DFT results

the CoAs/Si (100) metal-semiconductor junction was studied in r2SCAN with HSE06 band edges (remark: this method failed its lab check), where its n-type SBH equals 0.64 eV and its p-type SBH equals 0.48 eV.
monolayer GaSe stacked on monolayer PtSe2 was studied in HSE06 with r2SCAN's spin-orbit shift, where its computed band gap of PtSe2 equals 1.741 eV and its computed band gap of GaSe equals 2.983 eV.